Relaxed structures from a DFT study of Ge on Al's site at the perfect basal screw dislocation in AlN (P63mc)

They can include metastable forms and reference structures, such as a clean host or a free molecule. Learned potentials proposed many of the starting structures, and made any amorphous part.

The defect in the dipole's cell (Al287GeN288, charge -1), relaxed in r2SCAN:
576
Lattice="16.2484 -14.9327 1.5532 16.1962 14.9327 -1.5536 0 0 12.4276" pbc="T T T"
N 22.726 7.165 -0.673
Al 10.135 7.74 -0.581
Al 20.935 7.766 -0.489
N 20.938 9.667 -0.462
N 20.925 4.714 -0.394
Al 11.943 5.271 -0.384
N 11.932 7.162 -0.432
N 17.321 7.183 -0.373
Al 15.527 7.767 -0.361
N 15.53 9.661 -0.358
Al 11.935 10.232 -0.437
Al 17.323 10.255 -0.357
N 15.533 4.688 -0.285
Al 17.325 5.286 -0.303
N 17.322 12.151 -0.286
Al 15.528 12.739 -0.257
N 11.927 2.184 -0.166
Al 20.924 2.809 -0.249
N 17.323 2.202 -0.139
Al 15.534 2.79 -0.142
N 15.566 -0.295 0.112
Al 17.356 0.304 0.084
N 20.969 -0.305 0.166
Al 11.961 0.283 0.154
N 3.774 2.195 0.186
Al 29.055 2.792 0.18
N 17.358 -2.781 0.289
Al 15.567 -2.194 0.262
N 10.202 -0.314 0.346
Al 22.751 0.324 0.285
N 11.966 -2.801 0.352
Al 20.982 -2.203 0.393
N 25.431 2.18 0.359
Al 10.178 -2.201 0.496
Al 7.441 2.781 0.522
N 10.165 -5.274 0.614
N 7.438 4.674 0.589
Al 25.452 5.272 0.589
Al 22.763 -4.702 0.663
N 22.745 -2.828 0.676
Al 6.536 -4.681 0.92
Al 23.644 7.758 0.851
N 26.395 -5.307 0.962
N 6.522 -2.778 0.955
Al 23.682 2.804 1.02
N 23.671 4.705 0.952
Al 9.225 5.258 0.96
N 9.216 7.151 0.955
Al 26.407 -2.216 1.088
N 20.018 7.191 1.08
Al 12.834 7.758 1.129
N 12.84 9.648 1.124
Al 20.024 10.251 1.107
N 28.199 -2.813 1.217
Al 4.731 -2.206 1.169
N 9.177 2.178 1.236
N 12.845 4.679 1.196
Al 20.021 5.294 1.16
N 14.628 7.173 1.193
Al 18.224 7.771 1.17
N 18.227 9.668 1.186
Al 14.629 10.249 1.198
N 26.47 -0.333 1.289
Al 6.481 0.317 1.304
N 19.994 2.203 1.345
N 18.226 4.701 1.257
Al 14.635 5.278 1.253
N 14.634 12.143 1.282
Al 18.224 12.738 1.275
N 4.72 -0.308 1.373
N 31.782 -0.296 1.446
Al 28.203 0.289 1.431
N 14.627 2.193 1.429
Al 12.839 2.786 1.373
Al 18.22 2.8 1.394
Al 1.12 0.299 1.464
Al 14.657 0.293 1.646
N 14.653 -12.735 1.673
Al 18.241 -12.138 1.7
N 12.877 -0.306 1.722
N 18.259 -0.292 1.664
Al 20.05 0.312 1.668
N 28.168 2.194 1.731
N 18.257 -10.24 1.842
Al 14.663 -9.653 1.849
N 14.664 -2.789 1.831
Al 18.265 -2.19 1.834
Al 4.682 2.801 1.782
N 12.873 -10.243 1.909
Al 20.049 -9.646 1.933
N 14.661 -7.756 1.913
Al 18.258 -7.162 1.934
N 18.262 -5.268 1.923
Al 14.664 -4.684 1.913
N 20.05 -2.782 1.947
Al 12.872 -2.202 1.877
Al 9.223 0.265 1.893
N 6.435 2.168 1.942
Al 26.386 2.796 1.894
N 20.05 -7.755 2.026
Al 12.864 -7.17 1.979
N 12.87 -5.276 1.992
Al 20.06 -4.677 2.004
N 9.239 -2.782 2.094
N 23.746 -0.301 2.089
N 26.386 4.691 2.1
Al 6.505 5.263 2.133
N 9.246 -7.756 2.158
N 23.683 -5.293 2.237
Al 9.25 -4.684 2.182
Al 23.686 -2.18 2.218
Al 23.672 -7.185 2.255
N 7.456 -5.267 2.448
N 22.724 7.185 2.432
Al 25.473 -4.695 2.49
Al 7.456 -2.196 2.496
Al 22.728 5.283 2.502
Al 10.13 7.754 2.522
N 25.469 -2.803 2.595
N 10.154 4.671 2.559
Al 20.93 7.771 2.614
N 20.936 9.67 2.643
N 3.819 -2.785 2.723
N 7.504 -0.301 2.708
N 22.661 2.191 2.689
N 20.928 4.717 2.713
Al 11.94 5.275 2.722
N 11.927 7.168 2.675
N 17.32 7.184 2.732
Al 15.526 7.768 2.745
Al 11.929 10.24 2.668
Al 17.323 10.255 2.749
Al 29.088 -2.2 2.797
Al 25.445 0.271 2.81
Al 10.151 2.787 2.778
N 15.532 4.689 2.821
Al 17.324 5.288 2.801
N 15.53 9.662 2.75
N 17.321 12.151 2.821
N 11.926 2.183 2.94
Al 20.91 2.814 2.852
Al 15.528 12.74 2.852
N 2.025 -0.296 2.993
N 29.11 -0.305 2.966
Al 3.807 0.305 2.977
Al 30.88 0.297 3.022
N 17.311 2.202 2.969
Al 15.526 2.791 2.966
N 17.344 -12.736 3.23
Al 15.554 -12.141 3.242
N 15.561 -0.296 3.218
Al 17.348 0.304 3.188
N 20.945 -0.294 3.289
Al 11.96 0.283 3.259
N 3.774 2.196 3.293
Al 29.068 2.796 3.293
N 15.566 -10.243 3.388
Al 17.357 -9.648 3.403
N 17.356 -2.782 3.395
Al 15.564 -2.194 3.368
Al 22.706 0.35 3.425
N 25.412 2.2 3.434
N 20.956 -10.236 3.486
Al 11.972 -9.649 3.49
N 11.96 -7.751 3.542
N 17.356 -7.753 3.478
Al 15.562 -7.165 3.467
N 15.566 -5.27 3.468
Al 17.36 -4.677 3.467
N 11.966 -2.799 3.458
Al 20.966 -2.192 3.502
N 10.201 -0.313 3.452
Al 20.961 -7.167 3.597
N 20.967 -5.271 3.576
Al 11.965 -4.692 3.552
Al 10.179 -2.199 3.602
Al 7.442 2.782 3.63
Al 10.162 -7.166 3.694
N 10.168 -5.267 3.72
N 7.439 4.675 3.696
Al 25.453 5.286 3.69
N 22.752 -7.774 3.78
Al 22.763 -4.674 3.757
N 22.748 -2.781 3.754
Al 6.535 -4.675 4.026
N 23.665 4.714 4.038
Al 23.645 7.776 3.957
N 26.385 -5.285 4.062
N 6.522 -2.774 4.061
Al 23.667 2.818 4.088
Al 9.224 5.264 4.066
N 9.214 7.161 4.059
Al 26.394 -2.193 4.188
N 20.015 7.195 4.182
Al 12.83 7.764 4.235
N 12.834 9.655 4.229
Al 20.022 10.256 4.213
N 28.183 -2.801 4.321
Al 4.731 -2.203 4.275
N 9.177 2.177 4.343
N 12.841 4.682 4.301
Al 20.016 5.3 4.264
N 14.625 7.177 4.299
Al 18.221 7.775 4.276
N 18.226 9.67 4.292
Al 14.625 10.252 4.304
N 26.423 -0.307 4.357
Al 6.481 0.318 4.411
N 19.985 2.215 4.448
N 18.221 4.705 4.362
Al 14.631 5.281 4.358
N 14.626 12.147 4.388
Al 18.224 12.739 4.381
N 4.72 -0.305 4.48
Al 28.178 0.293 4.525
N 14.618 2.193 4.534
Al 12.834 2.788 4.479
Al 18.209 2.805 4.498
N 31.781 -0.295 4.557
Al 1.119 0.3 4.574
N 14.661 -12.735 4.783
Al 18.241 -12.137 4.808
N 12.873 -0.306 4.829
N 18.244 -0.291 4.771
Al 14.65 0.293 4.751
Al 20.025 0.325 4.779
N 28.155 2.198 4.83
N 18.257 -10.239 4.949
N 14.663 -2.789 4.937
Al 18.258 -2.19 4.942
Al 4.682 2.802 4.889
N 12.881 -10.24 5.018
Al 14.669 -9.651 4.958
Al 20.049 -9.644 5.039
N 14.663 -7.754 5.02
Al 18.257 -7.162 5.041
N 18.261 -5.268 5.03
Al 14.664 -4.684 5.02
Al 12.87 -2.201 4.984
Al 9.223 0.264 5
N 6.435 2.169 5.049
Al 26.375 2.808 4.987
N 20.05 -7.753 5.131
Al 12.868 -7.166 5.087
N 12.871 -5.273 5.099
Al 20.058 -4.676 5.111
N 20.046 -2.781 5.054
N 23.727 -0.294 5.131
N 9.24 -2.777 5.2
N 26.386 4.7 5.197
Al 6.506 5.265 5.239
N 9.245 -7.745 5.263
N 23.677 -5.274 5.337
Al 9.252 -4.677 5.288
Al 23.677 -2.18 5.32
Al 23.669 -7.173 5.359
N 22.72 7.206 5.528
N 7.458 -5.255 5.553
Al 25.469 -4.681 5.596
Al 7.455 -2.196 5.604
Al 22.725 5.314 5.59
Al 10.128 7.76 5.628
N 25.461 -2.786 5.697
N 22.658 2.2 5.711
N 10.154 4.673 5.664
Al 20.926 7.782 5.717
N 20.933 9.677 5.748
N 3.819 -2.781 5.829
N 7.503 -0.3 5.816
N 20.927 4.73 5.818
Al 11.939 5.277 5.829
N 11.925 7.172 5.781
N 17.317 7.188 5.837
Al 11.926 10.246 5.775
Al 29.079 -2.194 5.902
Al 25.434 0.289 5.905
Al 10.15 2.788 5.885
N 15.526 4.691 5.925
Al 17.315 5.293 5.904
Al 15.524 7.771 5.851
N 15.529 9.665 5.855
Al 17.322 10.257 5.855
N 17.321 12.153 5.926
N 11.926 2.184 6.048
Al 20.907 2.829 5.951
Al 15.527 12.741 5.956
N 2.026 -0.295 6.099
N 29.087 -0.299 6.066
Al 3.808 0.305 6.084
Al 30.866 0.297 6.127
N 17.296 2.203 6.069
Al 15.516 2.794 6.07
N 17.344 -12.735 6.339
N 15.549 -0.298 6.323
Al 17.329 0.305 6.291
Al 15.555 -12.141 6.354
N 20.938 -0.285 6.379
Al 11.96 0.283 6.368
N 3.774 2.196 6.4
Al 29.055 2.794 6.4
N 15.567 -10.243 6.498
Al 17.357 -9.648 6.511
N 17.351 -2.785 6.501
Al 15.561 -2.195 6.475
Al 22.693 0.374 6.49
N 25.395 2.21 6.515
N 20.957 -10.234 6.593
Al 11.974 -9.646 6.595
N 17.356 -7.754 6.585
N 11.961 -7.748 6.647
Al 15.562 -7.166 6.576
N 15.564 -5.271 6.575
Al 17.359 -4.679 6.574
N 11.967 -2.798 6.566
Al 20.958 -2.187 6.61
N 10.201 -0.314 6.562
Al 20.961 -7.169 6.702
N 20.967 -5.276 6.681
Al 11.966 -4.69 6.661
Al 10.179 -2.2 6.711
Al 7.441 2.781 6.736
Al 10.164 -7.159 6.8
N 10.168 -5.262 6.826
N 7.438 4.674 6.802
Al 25.464 5.303 6.79
N 22.753 -7.77 6.885
Al 22.758 -4.672 6.865
N 22.741 -2.776 6.857
Al 6.536 -4.678 7.137
Al 23.651 2.894 7.102
N 23.684 4.772 7.096
Al 23.641 7.751 7.075
N 26.381 -5.277 7.165
N 6.523 -2.776 7.169
Al 9.223 5.263 7.17
N 9.212 7.158 7.162
Al 26.383 -2.184 7.298
N 20.009 7.21 7.283
Al 12.832 7.763 7.341
N 12.838 9.654 7.331
Al 20.023 10.249 7.324
N 28.175 -2.794 7.428
Al 4.731 -2.205 7.384
N 12.843 4.681 7.408
Al 20 5.322 7.362
N 14.627 7.176 7.406
Al 18.217 7.78 7.383
N 18.223 9.674 7.4
Al 14.627 10.252 7.41
N 26.392 -0.297 7.464
Al 6.481 0.316 7.518
N 9.177 2.178 7.45
N 19.953 2.215 7.526
N 18.21 4.71 7.461
Al 14.633 5.281 7.467
N 14.631 12.146 7.492
Al 18.224 12.737 7.488
N 4.72 -0.307 7.588
Al 28.159 0.293 7.635
N 14.623 2.194 7.646
Al 12.836 2.787 7.588
Al 18.189 2.811 7.594
N 31.779 -0.294 7.658
Al 1.118 0.3 7.678
N 14.651 -12.735 7.889
Al 18.242 -12.137 7.916
N 12.875 -0.305 7.938
N 18.224 -0.296 7.866
Al 14.653 0.294 7.863
Al 19.993 0.33 7.854
N 28.138 2.196 7.936
N 14.663 -2.789 8.047
Al 18.257 -2.193 8.047
Al 4.682 2.801 7.996
N 12.873 -10.242 8.126
N 18.258 -10.239 8.057
Al 14.664 -9.652 8.066
Al 20.049 -9.644 8.147
N 14.661 -7.756 8.129
Al 18.256 -7.165 8.149
N 18.257 -5.272 8.138
Al 14.663 -4.684 8.128
Al 12.871 -2.201 8.093
Al 9.223 0.264 8.108
Al 26.347 2.792 8.095
N 20.05 -7.752 8.239
Al 12.865 -7.169 8.197
N 12.87 -5.275 8.208
Al 20.055 -4.687 8.214
N 20.041 -2.8 8.152
N 23.682 -0.276 8.189
N 6.436 2.168 8.156
N 9.239 -2.783 8.309
N 26.368 4.686 8.307
Al 6.505 5.264 8.345
N 9.254 -7.734 8.367
N 23.675 -5.272 8.443
Al 9.248 -4.687 8.399
Al 23.661 -2.177 8.436
Al 23.669 -7.172 8.465
N 22.623 2.499 8.621
N 22.722 7.152 8.645
N 7.454 -5.269 8.665
Al 25.468 -4.677 8.705
Al 7.456 -2.197 8.712
Al 22.719 5.209 8.707
Al 10.133 7.747 8.729
N 25.452 -2.777 8.807
N 10.154 4.673 8.771
Al 20.934 7.753 8.829
N 3.819 -2.785 8.938
N 7.503 -0.302 8.924
N 20.874 4.773 8.922
Al 11.942 5.273 8.936
N 11.93 7.166 8.887
N 17.321 7.187 8.947
N 20.936 9.661 8.856
Al 11.932 10.241 8.88
Al 29.083 -2.194 9.007
Al 10.151 2.788 8.992
Al 20.872 2.885 8.998
N 15.532 4.69 9.034
Al 17.324 5.291 9.017
Al 15.527 7.769 8.959
N 15.529 9.663 8.962
Al 17.322 10.257 8.963
N 17.321 12.152 9.034
Al 25.417 0.285 9.054
Al 15.527 12.74 9.062
N 2.025 -0.296 9.204
N 29.098 -0.298 9.16
Al 3.807 0.304 9.191
Al 30.871 0.298 9.228
N 11.926 2.184 9.156
N 17.315 2.203 9.186
Al 15.528 2.792 9.182
N 17.342 -12.735 9.445
N 15.56 -0.296 9.435
N 20.867 -0.331 9.419
Al 17.347 0.304 9.406
Al 15.551 -12.141 9.459
Al 11.96 0.283 9.476
N 3.773 2.195 9.507
Al 29.047 2.792 9.504
N 15.565 -10.244 9.604
Al 17.355 -9.65 9.618
N 17.356 -2.781 9.612
Al 15.565 -2.194 9.584
Ge 22.656 0.466 9.622
N 25.39 2.177 9.636
N 20.957 -10.235 9.7
Al 11.96 -9.655 9.706
N 17.355 -7.755 9.694
Al 15.561 -7.166 9.683
N 15.565 -5.271 9.683
Al 17.36 -4.678 9.682
N 11.966 -2.8 9.674
Al 20.96 -2.214 9.708
N 10.202 -0.315 9.668
N 11.957 -7.755 9.757
Al 20.962 -7.168 9.811
N 20.967 -5.272 9.79
Al 11.963 -4.693 9.769
Al 10.178 -2.202 9.818
Al 7.441 2.781 9.843
Al 10.159 -7.17 9.915
N 10.167 -5.27 9.939
N 7.439 4.675 9.909
Al 25.425 5.253 9.911
N 22.753 -7.773 9.99
Al 22.763 -4.67 9.976
N 22.751 -2.772 9.981
Al 6.534 -4.683 10.243
Al 23.582 2.691 10.241
Al 23.636 7.745 10.171
N 26.392 -5.297 10.259
N 6.522 -2.779 10.276
N 23.65 4.656 10.265
Al 9.225 5.261 10.278
N 9.217 7.158 10.271
Al 26.396 -2.197 10.415
N 20.012 7.205 10.408
Al 12.834 7.758 10.448
N 12.838 9.648 10.44
Al 20.025 10.245 10.428
N 28.193 -2.803 10.53
Al 4.731 -2.206 10.491
N 12.846 4.679 10.515
Al 20.009 5.313 10.491
N 14.629 7.173 10.514
Al 18.221 7.777 10.494
N 18.224 9.672 10.507
Al 14.628 10.249 10.518
N 26.446 -0.313 10.562
Al 6.481 0.316 10.625
N 9.177 2.177 10.556
N 20.025 2.215 10.64
N 18.221 4.702 10.578
Al 14.636 5.278 10.574
N 14.634 12.144 10.601
Al 18.225 12.736 10.595
N 4.72 -0.308 10.695
Al 28.186 0.293 10.734
Al 12.839 2.786 10.694
Al 18.233 2.801 10.709
N 31.779 -0.295 10.763
Al 1.119 0.299 10.785
N 14.627 2.193 10.753
N 14.647 -12.734 10.994
Al 18.241 -12.138 11.022
N 12.877 -0.306 11.045
N 18.262 -0.287 10.984
Al 14.657 0.293 10.97
Al 20.058 0.32 10.981
N 28.141 2.195 11.045
Al 4.682 2.801 11.103
N 12.871 -10.245 11.231
N 18.257 -10.24 11.164
Al 14.661 -9.654 11.172
N 14.66 -7.757 11.235
N 18.26 -5.27 11.244
Al 14.663 -4.685 11.235
N 14.664 -2.789 11.154
Al 12.871 -2.202 11.199
Al 18.266 -2.187 11.156
Al 9.223 0.264 11.214
Al 26.339 2.781 11.211
Al 20.048 -9.646 11.253
N 20.05 -7.755 11.344
Al 12.864 -7.172 11.303
Al 18.257 -7.164 11.255
N 12.87 -5.278 11.315
Al 20.058 -4.682 11.327
N 20.05 -2.788 11.268
N 6.436 2.168 11.262
N 9.238 -2.783 11.416
N 26.37 4.679 11.418
N 9.239 -7.767 11.478
N 23.682 -5.285 11.55
Al 9.246 -4.686 11.505
Al 6.505 5.262 11.452
Al 23.67 -7.181 11.57
Al 23.734 -2.252 11.601
N 23.934 -0.476 11.649
N 7.454 -5.275 11.769
Al 25.493 -4.726 11.813
Al 7.455 -2.197 11.817
Al 22.735 5.25 11.822
N 25.522 -2.866 11.92
N 10.155 4.671 11.878
N 3.819 -2.788 12.044
N 7.503 -0.301 12.03
Al 29.086 -2.2 12.115
N 22.666 2.196 12.07
Al 10.152 2.786 12.098
Al 25.51 0.239 12.192
N 2.026 -0.298 12.312
N 29.103 -0.302 12.275
Al 3.807 0.304 12.297
Al 30.875 0.297 12.337
N 17.342 -12.736 12.551
Al 15.551 -12.142 12.563
N 15.565 -10.244 12.709
Al 17.355 -9.649 12.724
N 20.956 -10.235 12.807
Al 11.958 -9.658 12.809
N 17.356 -7.754 12.8
Al 15.562 -7.166 12.789
N 15.566 -5.271 12.789
Al 17.361 -4.677 12.788
N 11.955 -7.757 12.862
Al 20.959 -7.174 12.917
N 20.963 -5.283 12.898
Al 11.962 -4.694 12.874
Al 10.155 -7.176 13.014
N 22.754 -7.774 13.099
